C6H4O4N2 in P21/c by HSE06 → calculated minimum direct energy gap 3.51 eV
TiNb2C in C2/m by r2SCAN → calculated density 6.71 g/cc, energy above the lowest-energy combination of other phases 174 meV atom⁻¹, energy of cohesion 6.64 eV/atom, Fermi-level density of states 0.61 per eV per atom
CdSn2Te in I-42d by r²SCAN+rVV10 → ΔE_f 0.1 eV/atom
Y3Ir3Al in Cmcm by r2SCAN → ΔE_f -1.0 eV/atom
CaSiO3 in I4/mcm by derived from HSE06, and from the study of doping limits (r²SCAN, against HSE06's band edges) → doping-limit window width 3.35 eV
cadmium diphosphide in Pna21 by a search for surface states (r²SCAN+rVV10) → calculated in-gap extent of unoccupied surface states below the bulk CBM 0.00 eV, calculated intrusion of filled surface bands into the bulk gap 0.00 eV, calculated total in-gap energy width of surface states 0.00 eV
Hf2MoAl3 in R-3m by r2SCAN → ΔE_f -0.5 eV/atom
Ba8Ca7La8Bi8SnO48 in C2/m by r²SCANh → calculated density 6.84 g/cc, energy above the lowest-energy combination of other phases 53 meV atom⁻¹
orthorhombic CaVO3 in Pnma by HSE06 → calculated band gap 1.7 eV
ZrIr2Si2 in P4/nmm by r2SCAN → V/N 16 Å³ per atom
Au(SO3)Cl in P-1 by r²SCAN+rVV10 → ε_STH − ε_VBM 0.27 eV, E_ST(h⁺) 0.09 eV
Ca5Ga6O14 in Cmc21, Cl in an interstitial position (Cl_i) by r²SCAN, against HSE06's band edges → acceptor charge transition level referenced to the VBM 2.06 eV, deepest defect transition level, from the nearer of the VBM and CBM 2.06 eV